DFT results

| crystal | case | functional | length of the new H-Sn bond in the product [Å] |
|---|---|---|---|
| (2×1) phase of Cl-covered Ge(001) | reaction H2(g) + Cl* → H* + HCl(g) (exchange with a surface group; the two bonds swap partners) at a surface Sn atom next to Ge, 2.56 nm² cell | r2SCAN+rVV10 | 1.71 |